DFT results

[hybrid DFT (HSE06)] Mn2GeS4 in No. 62, (110) face, terminated by a half-occupied layer of Mn, with 2 S, GeS2, Mn, a half-occupied layer of Mn and Mn beneath, from the bulk band edges: E_vac − E_VBM = 4.6 eV